Computed values

crystal	case	functional	remark	electrons lost by Ir according to Bader charge analysis [e]	total magnetisation [Bohr magnetons]
Ir interstitial in a-SiO2	charge +1, mean over cells' lowest sites	r2SCAN	a learned potential made the glass	0.47	0.5